DFT results

We ran HSE06 on r2SCAN geometries on tetragonal SiO$_{2}$ in P4$_{2}$/mnm, No. 136 (rutile type, tensile loading in the [100] direction, transverse and shear stresses relaxed) (remark: past the first instability in r2SCAN; on a coarse k-mesh that may miss the band edges) and found that its band-gap energy at the highest point of the r2SCAN stress–strain curve is 6.44 eV.